Computed values

compound & symmetry & case & functional & remark & result \\
\hline
fluorite-type CoSi2 & Fm-3m & Ge substituting for Si, 12.5% Ge & revPBE & doubtful: the k-mesh, or the interpolation on it, may be too coarse & DOS within ~0.4 eV of E$_F$ 0.342 states/eV per atom \\
A15 Mo$_3$Pt & - & - & PBEsol & - & DOS within ~0.4 eV of E$_F$ 0.926 states/eV per atom; modulus of rigidity (Hill average) 96.11 GPa; polycrystalline Young's modulus (Hill) 259.8 GPa; second-order elastic constant C$_{11}$ 533.7 GPa; second-order elastic constant C$_{12}$ 171.4 GPa; second-order elastic constant C$_{44}$ 61.08 GPa \\